DFT results

1. triclinic TlMg2OsO6 (#2): HSE06 calculated electronic band gap 1.54 eV
2. cubic triiron silicide (Fe3Si) (#223): r²SCAN net magnetic moment μ 1.90 μB per atom [measured: Fe3Si (D0_3, Fm-3m): saturation moment per atom 1.15 μB (polycrystal, 300 K, MPMS magnetometry)]